Q: What does HSE06 give for monoclinic Ti$_{15}$NiBi$_{16}$O$_{56}$ (C2, monoclinic)?
A: The theoretical fundamental gap including spin–orbit effects is 2.06 eV.

Task: estimate the r2SCANh result for monoclinic Mg$_{16}$BiAs$_{7}$N$_{24}$ (Pm, monoclinic).
Answer: theoretical fundamental gap including spin–orbit effects 3.22 eV, ρ 4.15 g cm⁻³ and E$_{hull}$ (compound itself excluded from the hull) 54 meV atom⁻¹

Task: estimate the HSE06 result for triclinic Mo$_{16}$Mg$_{8}$O$_{55}$Te (P1, triclinic).
Answer: theoretical fundamental gap including spin–orbit effects 2.58 eV, ρ 3.47 g cm⁻³ and E$_{hull}$ (compound itself excluded from the hull) 26 meV atom⁻¹

Task: estimate the HSE06 result for PbTi16Ge7O48 (P222).
Answer: theoretical fundamental gap including spin–orbit effects 4.26 eV, ρ 2.60 g cm⁻³ and E$_{hull}$ (compound itself excluded from the hull) 71 meV atom⁻¹

Q: What does r2SCANh give for rhombohedral InZn$_{13}$AsS$_{13}$ (R3, rhombohedral)?
A: The theoretical fundamental gap including spin–orbit effects is 2.52 eV, the ρ is 4.27 g cm⁻³ and the E$_{hull}$ (compound itself excluded from the hull) is 48 meV atom⁻¹.

Q: What does r2SCANh give for triclinic Al$_{8}$CuBi$_{23}$O$_{48}$ (P1, triclinic)?
A: The theoretical fundamental gap including spin–orbit effects is 1.64 eV, the ρ is 7.93 g cm⁻³ and the E$_{hull}$ (compound itself excluded from the hull) is 76 meV atom⁻¹.

Task: estimate the HSEsol result for Mg6Pd5HfBr36 (P321).
Answer: theoretical fundamental gap including spin–orbit effects 2.01 eV, ρ 4.49 g cm⁻³ and E$_{hull}$ (compound itself excluded from the hull) -1 meV atom⁻¹

Q: What does HSE06+D3 give for trigonal GeSi$_{11}$C$_{12}$ (P3m1, trigonal)?
A: The theoretical fundamental gap including spin–orbit effects is 3.07 eV, the ρ is 3.57 g cm⁻³ and the E$_{hull}$ (compound itself excluded from the hull) is 30 meV atom⁻¹.

Q: What does HSE06 give for trigonal Zr$_{6}$ScMgLi$_{13}$N$_{14}$ (P3, trigonal)?
A: The theoretical fundamental gap including spin–orbit effects is 2.87 eV.

Task: estimate the HSE06 result for orthorhombic Ti$_{24}$PtBa$_{5}$O$_{54}$ (Pmm2, orthorhombic).
Answer: theoretical fundamental gap including spin–orbit effects 3.02 eV

Q: What does HSE06 give for triclinic Rb$_{10}$K$_{9}$InN$_{60}$ (P1, triclinic)?
A: The theoretical fundamental gap including spin–orbit effects is 4.51 eV.

Q: What does HSEsol give for La12OsMo11N36 (P1)?
A: The theoretical fundamental gap including spin–orbit effects is 1.35 eV, the ρ is 5.97 g cm⁻³ and the E$_{hull}$ (compound itself excluded from the hull) is 86 meV atom⁻¹.

Q: What does HSE06 give for triclinic Al$_{4}$Zn$_{4}$Mg$_{4}$Ag$_{3}$LiO$_{16}$ (P1, triclinic)?
A: The theoretical fundamental gap including spin–orbit effects is 2.72 eV.

Q: What does HSE06 give for monoclinic ordered Hg$_{0.125}$Zn$_{0.875}$Sb$_{2}$F$_{8}$ (C2/m, monoclinic)?
A: The theoretical fundamental gap including spin–orbit effects is 4.49 eV.

Task: estimate the r2SCAN+U result for monoclinic Mo$_{7}$Al$_{8}$FeO$_{24}$ (Cm, monoclinic).
Answer: theoretical fundamental gap including spin–orbit effects 1.19 eV

Task: estimate the r2SCANh result for Ge6Si6AsS26 (P1).
Answer: theoretical fundamental gap including spin–orbit effects 1.38 eV, ρ 2.76 g cm⁻³ and E$_{hull}$ (compound itself excluded from the hull) 41 meV atom⁻¹

Task: estimate the r2SCANh result for monoclinic PtGe$_{11}$O$_{24}$ (C2/c, monoclinic).
Answer: theoretical fundamental gap including spin–orbit effects 3.35 eV, ρ 6.94 g cm⁻³ and E$_{hull}$ (compound itself excluded from the hull) 41 meV atom⁻¹

Task: estimate the r2SCANh result for orthorhombic Ta$_{2}$Ag$_{3}$Cs$_{6}$SbTe$_{12}$ (Fddd, orthorhombic).
Answer: theoretical fundamental gap including spin–orbit effects 1.03 eV, ρ 5.10 g cm⁻³ and E$_{hull}$ (compound itself excluded from the hull) -1 meV atom⁻¹

Q: What does HSE06 give for tetragonal InMg$_{7}$K$_{8}$OF$_{23}$ (P4mm, tetragonal)?
A: The theoretical fundamental gap including spin–orbit effects is 6.02 eV.

Q: What does HSEsol give for Tl2Mg7Zn15Te24 (P1)?
A: The theoretical fundamental gap including spin–orbit effects is 0.81 eV, the ρ is 5.30 g cm⁻³ and the E$_{hull}$ (compound itself excluded from the hull) is 49 meV atom⁻¹.

Q: What does r2SCANh give for monoclinic W$_{12}$PdMg$_{11}$O$_{48}$ (P2, monoclinic)?
A: The theoretical fundamental gap including spin–orbit effects is 2.60 eV, the ρ is 7.07 g cm⁻³ and the E$_{hull}$ (compound itself excluded from the hull) is 9 meV atom⁻¹.

Task: estimate the HSE06 result for Lu17Ga18ZrO53N (P3m1).
Answer: theoretical fundamental gap including spin–orbit effects 3.44 eV

Task: estimate the HSE06 result for Zn2PdRe2TeO14 (P-31c).
Answer: theoretical fundamental gap including spin–orbit effects 3.55 eV

Task: estimate the HSE06 result for orthorhombic Hf$_{3}$Sc$_{6}$Ag$_{2}$Sr$_{6}$Ba$_{6}$Li$_{4}$O$_{24}$Te$_{6}$ (Immm, orthorhombic).
Answer: theoretical fundamental gap including spin–orbit effects 2.84 eV

Task: estimate the HSE06 result for trigonal Ba$_{24}$RhB$_{8}$O$_{24}$P$_{7}$ (P$\bar{3}$m1, trigonal).
Answer: theoretical fundamental gap including spin–orbit effects 2.08 eV

Task: estimate the HSEsol result for triclinic BiIn$_{15}$Ba$_{24}$P$_{32}$ (P1, triclinic).
Answer: theoretical fundamental gap including spin–orbit effects 1.09 eV and ρ 4.87 g cm⁻³

Q: What does HSE06 give for triclinic ordered Hf$_{0.875}$Zr$_{0.125}$O$_{2}$ (P1, triclinic)?
A: The theoretical fundamental gap including spin–orbit effects is 5.88 eV.

Q: What does HSE06 give for monoclinic AgLu$_{22}$LaBa$_{12}$O$_{48}$ (Pm, monoclinic)?
A: The theoretical fundamental gap including spin–orbit effects is 1.63 eV.

Task: estimate the HSE06+D3 result for monoclinic Sn$_{19}$In$_{2}$Sr$_{19}$O$_{40}$ (C2, monoclinic).
Answer: theoretical fundamental gap including spin–orbit effects 0.66 eV, ρ 5.04 g cm⁻³ and E$_{hull}$ (compound itself excluded from the hull) 235 meV atom⁻¹

Q: What does HSE06 give for triclinic TlGa$_{5}$O$_{6}$H$_{6}$F$_{12}$ (P$\bar{1}$, triclinic)?
A: The theoretical fundamental gap including spin–orbit effects is 4.46 eV.

Q: What does HSE06 give for trigonal SnZn$_{26}$Te$_{27}$ (P3m1, trigonal)?
A: The theoretical fundamental gap including spin–orbit effects is 1.93 eV.

Task: estimate the HSE06 result for rhombohedral In$_{3}$Dy$_{4}$TlSe$_{8}$ (R$\bar{3}$m, rhombohedral) (remark: 4f levels left out).
Answer: theoretical fundamental gap including spin–orbit effects 1.20 eV